Calculated properties

| compound | space group | method | remark | ΔHf [eV/atom] |
|---|---|---|---|---|
| W3TaS6Te2 | Imm2 | r²SCAN-L | doubtful: it includes the strain energy of another functional's geometry | -0.75 |
| tetragonal Nb5MoSi2 | P-4m2 | PET-OMat-S (machine-learned potential) | - | -0.36 |